DFT results

AsO5ScSr in C2/c | r²SCAN | static dielectric constant ε_0 13.7
ordered Mg0.5Zn0.5S in P-4m2 | r²SCAN | static dielectric constant ε_0 7.4
ClNU in P4/nmm | r2SCAN+U and PBEsol+U | static dielectric constant ε_0 34.2
AgLaO4Ti in P4/nmm | r²SCAN | static dielectric constant ε_0 31.1